Computed values

According to LAK on r2SCAN geometries, an O vacancy (charge +1; the missing O was bonded to 1 In, 1 Ga and 2 Zn; nearest metals Zn at 1.8 Å, Zn at 1.9 Å, Ga at 2.3 Å, In at 2.5 Å and Zn at 2.8 Å) in amorphous multicomponent oxide with In, Ga and Zn cations in a mole ratio of 1:3:6 (remark: not checked against measurements; a learned potential made the glass; this form is never the stable one in HSE06) has an overall ESR hyperfine broadening from In, Ga and H nuclei (standard deviation σ) of 2.7 mT, a standard deviation of the full EPR spectrum due to In, Ga and H hyperfine splittings excluding the largest-contributing nucleus of 2.0 mT and a participation ratio P of the spin distribution (~150-atom cell, whole cell = 1) of 0.063.

At the r2SCAN+rVV10 level, one CO2 molecule in hydrogenated a-Si containing 10 atomic percent hydrogen (represented by H12Si108) (at one cell's lowest site, centred 2.8 Å from the nearest atom of the undisturbed glass, closest contact O to Si 2.87 Å, at rest) (remark: a learned potential made the glass; for the intact gas, which may also react with the glass) shows a maximum guest harmonic frequency in the frozen-host approximation of 2370 cm⁻¹, a 2nd highest guest harmonic frequency in the frozen-host approximation of 1330 cm⁻¹, a 3rd highest harmonic eigenfrequency of the guest with the glass immobilised of 520 cm⁻¹, a harmonic wavenumber ν̃ of the 4th highest guest mode in a rigid glass matrix of 440 cm⁻¹, a harmonic wavenumber ν̃ of the 5th highest guest mode in a rigid glass matrix of 200 cm⁻¹ and a harmonic wavenumber ν̃ of the 6th highest guest mode in a rigid glass matrix of 200 cm⁻¹.

At the harmonic transition-state theory on rev-vdW-DF2 level, CH2C(C)CH2* dissociation into CH2CC* and CH2* on the Al-terminated θ-CuAl2(001) surface (remark: this method missed its lab check on barriers; the surface itself rearranges) shows a log10 of the forward rate coefficient in s⁻¹ at 200 °C of -3.3, a log10 of the forward rate coefficient in s⁻¹ at 300 °C of -0.4, a log10 of the forward rate coefficient in s⁻¹ at 400 °C of 1.7 and a log10 of the backward rate constant in site⁻¹ s⁻¹ at 300 °C and unit coverages of -0.1.

At the r2SCAN ΔSCF level, the nearest metal to an H on metal at an O vacancy holding one H (charge -1; with two electrons trapped on metals) in amorphous multicomponent oxide with In, Ga and Zn cations in a mole ratio of 1:1:4 (remark: not checked against measurements; a learned potential made the glass; most sites may ionize in a larger cell; some sites include a lasting rearrangement of the glass; most sites are probably less stable than at charge +1) shows a 1σ of the Ga 2p CLS (N = 4 sites with Ga as that atom) of 0.23 eV and a 1σ of the Zn 2p CLS (N = 8 sites with Zn as that atom) of 0.22 eV.